First-principles data

LaIrPt in #74; HSEsol; density of states within about 0.2 eV of the Fermi energy: 0.513 states/eV per atom
rhombohedral LaCuO3; HSE06; density of states within about 0.2 eV of the Fermi energy: 0.193 states/eV per atom
BeCdPb2Bi4 in #82; HSE06; density of states within about 0.2 eV of the Fermi energy: 0.127 states/eV per atom
ZnIr2Sn2 in P-3m1; vdW-DF-cx; density of states within about 0.2 eV of the Fermi energy: 0.414 states/eV per atom